Simulation summary

[one-shot HSE06 on r2SCAN+rVV10 orbitals and geometries] unsupported (011) nanosheet comprising 8 cationic layers of orthorhombic Pca21-ZrO2, slab at -1.5% equibiaxial strain, polar axis along [001], coverage of 1 OH⁻ (positive face) and 1 H⁺ (negative face) per 37 Å² (remark: not checked against measurements; the bare film is only metastable): reaction energy ΔE per +/− charge pair deposited on the surfaces of the adsorbate-free slab, with H2O as reactant (negative if downhill) = -3.166 eV
[PBEsol on r2SCAN+rVV10 geometries] a free-standing (001) film of 3 cation layers cut from polar orthorhombic (Pca21) HfO2, polar axis c, with 2 H2O taken up on each face and 1 × (H⁺ taken off on the positive face and H⁺ added on the negative face) per 26 Å² cell (remark: not checked against measurements; the bare film is only metastable): energy change per cell on H2O uptake, relative to the bare film (negative if favourable) = -8.487 eV